First-principles data

HgTi3 (Pm-3m, no. 221), Ga_Hg, 1 in every 8 substituted by DFT (LDA) => electronic density of states near the Fermi level (within about 0.4 eV) 1.267 states/eV per atom
TaSi4C5 (P3m1), In substituting for Si (site 4 of 4), 1 in 28 by DFT (r2SCAN) => electronic density of states near the Fermi level (within about 0.4 eV) 0.176 states/eV per atom
NbRu2Al (P4/mmm, no. 123), neutral V_Ru, 32-site supercell by DFT (LDA) => electronic density of states near the Fermi level (within about 0.4 eV) 0.379 states/eV per atom
PdSe (P42/mmc) by DFT-PBEsol (remark: doubtful) => electronic density of states near the Fermi level (within about 0.4 eV) 0.279 states/eV per atom
Bi5SbNi6 (R32) by DFT-PBEsol => electronic density of states near the Fermi level (within about 0.4 eV) 0.613 states/eV per atom, energy relative to the composition-weighted average of BiNi and SbNi in their P63/mmc forms 2.828 meV atom⁻¹
Hf2VTiSi4 (Pm, no. 6), Mo_V, 1 in every 4 substituted by DFT (r2SCAN) => electronic density of states near the Fermi level (within about 0.4 eV) 0.438 states/eV per atom
Pd2Si (P31m, no. 157), Bi_Si (site 2 of 2), 1 in every 9 substituted by DFT (r2SCAN) => electronic density of states near the Fermi level (within about 0.4 eV) 0.182 states/eV per atom
Nb3Cl8 (P-3m1, no. 164), neutral V_Cl (site 4 of 4), 44-site supercell by PBE+D3(BJ) (remark: doubtful) => electronic density of states near the Fermi level (within about 0.4 eV) 0.301 states/eV per atom